Calculated properties

[optB88-vdW//rev-vdW-DF2] MoO(OH)Cl2* + H* → MoOCl2* + H2O* on Mo(321) (remark: the same calculation in rev-vdW-DF2 missed its lab check; only an estimate, as no saddle converged; further bonds break past the saddle): transition-state energy relative to the separately adsorbed reactants = 1.95 eV
[rev-vdW-DF2] reaction Ru(tmm)(CO)3* + O* → Ru(CH2C(CH)CH2)(CO)3* + OH* on Ru(0001) precovered with 10.1 O per nm², 1.59 nm² cell, tmm: trimethylenemethane (remark: this method missed its lab check on clean surfaces' barriers): transition-state energy relative to the separately adsorbed reactants = 1.61 eV
[optB88-vdW//rev-vdW-DF2] RhCl(CO)2* + O* → RhCl(CO)* + CO2* on Rh(111) (remark: the same calculation in rev-vdW-DF2 missed its lab check; the saddle is only one stage's, and another may be higher; a lower path, on which other bonds change too, may exist; DFT didn't follow the whole path): transition-state energy relative to the separately adsorbed reactants = 1.60 eV